According to PBEsol on HSE06 geometries, interstitial C (charge 0; 1.1 Å into the amorphous SiO2 from the interface; nearest its centre are C at 0.0 Å, O at 1.3 Å and O at 1.3 Å) in a stack of SiO2 layer on the 4H-SiC(1-100) surface (remark: atoms' shifts narrowly missed their lab check; one small model of the interface) has an initial-state O 1s XPS shift produced by the defect at a single atomic site 3.4 Å from its center of 0.12 eV, an initial-state Si 2p XPS shift produced by the defect at a single atomic site 3.4 Å from its center of 0.29 eV, an initial-state Si 2p XPS shift produced by the defect at a single atomic site 3.5 Å from its center of -0.22 eV and an initial-state O 1s XPS shift produced by the defect at a single atomic site 3.6 Å from its center of 0.20 eV.

According to PBEsol on r2SCAN geometries, an O vacancy (2.0 Å into the orthorhombic Hf0.5Zr0.5O2 from the electrode's outer plane that the polarization points towards; nearest its centre are W at 2.0 Å, O at 2.1 Å and Hf at 2.2 Å) in a stack of Hf0.5Zr0.5O2 (orthorhombic) between two W(001) contacts (remark: atoms' shifts narrowly missed their lab check; one small model of the interface) has a defect-induced O 1s BE shift without final-state effects (mean of 2 atoms 3.9 Å from the defect center) of -0.01 eV, an initial-state W 4f XPS shift produced by the defect at a single atomic site 3.9 Å from its center of -0.04 eV and an initial-state Hf 4f XPS shift produced by the defect at a single atomic site 4.0 Å from its center of -0.24 eV.